tetragonal Sc3NiAu2 intermetallic [P4/mmm, no. 123], substitutional Cd on the Au site, site fraction 1/8 by HSE06 (remark: doubtful) → substitution energy E_sub 1.15 eV
CsGeBrI2 [P1], Cl substituting for I, 1 in 14 by HSE06 → theoretical maximum bandgap in the neighbourhood of the Fermi energy 1.552 eV, theoretical energy gap between occupied and unoccupied states 1.552 eV